Calculated properties

compound	symmetry	method	result
Ni5Zn2GeB2	P4/mbm, #127	r2SCAN meta-GGA	nearest neighbours (Ni–B) 2.01 Å; nearest neighbours (Ni–Ge) 2.43 Å; nearest neighbours (Zn–B) 2.45 Å
MgCu5In7	Imm2, #44	r2SCAN meta-GGA	nearest neighbours (Cu–Cu) 2.58 Å; nearest neighbours (Cu–In) 2.72 Å; nearest neighbours (Mg–In) 2.80 Å